Calculated properties

Rh4VMg3 (space group R-3m, No. 166)
functional: PBEsol
formation energy from the elements: -0.5 eV atom⁻¹

B2 AlPd (space group Pm-3m, No. 221), +1.2% biaxial strain in the (001) plane
functional: r2SCAN+rVV10
DOS within ~0.2 eV of E_F: 0.301 states/eV per atom
mean Fermi speed: 10.94 10⁵ m/s

PbCdBe2Se4 (space group I-4, No. 82)
functional: r2SCAN
lowest zone-centre optic mode frequency (negative when imaginary): 47.90 cm-1

Sb4Al3PAs6 (space group R3m, No. 160)
functional: PBEsol
remark: doubtful: it relaxed to a cell whose proportions differ from the given one's by over 8%
DOS within ~0.4 eV of E_F: 0.224 states/eV per atom